Benchmark for Th3P4-type Ce3S4

### Density
| source | value | notes |
|---|---|---|
| r2SCAN meta-GGA | 5.57 g/cm³ | calculated |
| GGA-PBE | 5.82 g/cm³ | calculated |
| measured | 5.51 g/cm³ | 293 K |
| measured | 5.675 g/cm³ | Th3P4 type |
| measured | 5.68 g/cm³ | cubic, theoretical density |

### Formation energy
| source | value | notes |
|---|---|---|
| GGA-PBE | -2.039 eV/atom | calculated |
| r2SCAN meta-GGA | -2.404 eV/atom | calculated |
| measured | -1652.7 kJ/mol, or -2.447 eV/atom | formation enthalpy, cubic, 298 K |
| measured | -395 kcal/mol, or -2.45 eV/atom | formation enthalpy, 298 K |
| measured | -397 kcal/mol, or -2.46 eV/atom | formation enthalpy, 298 K |
| measured | -1652.7 kJ/mol, or -2.447 eV/atom | formation enthalpy, 298 K |

### Cohesive energy
| source | value | notes |
|---|---|---|
| GGA-PBE | 5.66 eV/atom | calculated |
| r2SCAN meta-GGA | 5.79 eV/atom | calculated |
| measured | 987.7 kcal/mol, or 6.1187 eV per atom | - |